First-principles data

| compound | symmetry | system | functional | result |
|---|---|---|---|---|
| Si3N4 (silicon nitride) | - | recoiling Si atom, β-Si3N4 structure, bonded to 4 N, 182-atom cell at 0 K, kicked along [0.18 -0.36 0.18 -1], 49° from pointing at a bonded neighbour, on a line that passes 0.8 Å from the Si atom 4.1 Å ahead, one trajectory after a recoil of 67.5 eV | r2SCAN molecular dynamics | displacement of the primary knock-on atom from its lattice site at 3.67 fs 0.77 Å; displacement of the primary knock-on atom from its lattice site at 5.3 fs 1.09 Å; displacement of the primary knock-on atom from its lattice site at 7.56 fs 1.53 Å; displacement of the primary knock-on atom from its lattice site at 11.1 fs 2.19 Å; displacement of the primary knock-on atom from its lattice site at 16.17 fs 3.00 Å; displacement of the primary knock-on atom from its lattice site at 24.57 fs 3.54 Å |
| cubic SiC (silicon carbide) | #216 | recoiling C atom, 184-atom simulation box at 0 K, individual trajectory at recoil energy 22.6 eV, 4 bonded Si neighbours, impulse along [1 0.08 0.09] at 55° to the direction towards one of them, C atom 4.3 Å forward along the recoil axis and 0.5 Å off it | r2SCAN molecular dynamics | displacement of the primary knock-on atom from its lattice site at 24.09 fs 2.75 Å; displacement of the primary knock-on atom from its lattice site at 35.84 fs 3.17 Å; displacement of the primary knock-on atom from its lattice site at 53.47 fs 3.47 Å; displacement of the primary knock-on atom from its lattice site at 81.38 fs 4.44 Å; displacement of the primary knock-on atom from its lattice site at 120.21 fs 4.29 Å; displacement of the primary knock-on atom from its lattice site at 181.32 fs 4.14 Å |